Task: estimate the HSE06 on r²SCAN geometries (VASP) result for O replacing As at the coherent twin interface with (111) twin plane in cubic BAs (space group F-43m) (rotational twin, +1 charge state, energy zero at its bulk site on the lower-energy side of the polar interface) (remark: not checked against measurements; uncertain by about 0.005 eV from the potential step across the fault).
Answer: relative energy of the site with local hexagonal stacking 1.1 Å from the fault midplane on the cation-face side 0.012 eV and site energy E_site in cubic (ABC) stacking at a distance of 1.7 Å from the central plane of the fault in the anion-face direction 0.082 eV